1. CdHgSnGeAs4 [I-4]: MS1 average volume per atom 26.9 Å³/atom
2. tetragonal Cd2BeS3 [#119]: TM average volume per atom 20.9 Å³/atom
3. orthorhombic AlGa2P2N [#44]: BEEF-vdW average volume per atom 17.2 Å³/atom
4. monoclinic CoCa3C4 [#12], (100)-plane biaxial strain: +0.5%: r2SCAN average volume per atom 15.3 Å³/atom
5. trigonal Zn2LuSrSi2 [#164]: r2SCAN average volume per atom 21.0 Å³/atom
6. Al2Te3 [Cc], at 1.5 GPa: r2SCAN average volume per atom 31.0 Å³/atom
7. tetragonal GaInB2N4 [#121], (110)-plane biaxial strain: +0.8%: vdW-DF2 average volume per atom 10.0 Å³/atom
8. trigonal Bi3SbTe4I4 [#156]: LDA average volume per atom 35.7 Å³/atom